Computed values

According to r2SCAN+rVV10, a Ga atom (in C2H6Ga; bonded to 2 C, and to 2 O of the surface) of the adsorbed product of the step O-H* + GaMe3 → O-GaMe2* + CH4 on wurtzite ZnO(10-10) hydroxylated to 3.0 terminal and 3.0 bridging OH plus 3.0 adsorbed H2O per nm² (surface coverage 0.75 nm⁻²) (remark: the product may have lower forms) has a minimum bond distance r_min(Ga–C) of 1.95 angstrom, a d_max(Ga–C) of 1.96 angstrom, a shortest Ga–O bond length to the surface of 1.91 angstrom, a maximum Ga–O bond distance to the substrate of 2.02 angstrom and a vertical distance above the highest heavy atom of the adsorbate-free surface of 1.3 angstrom.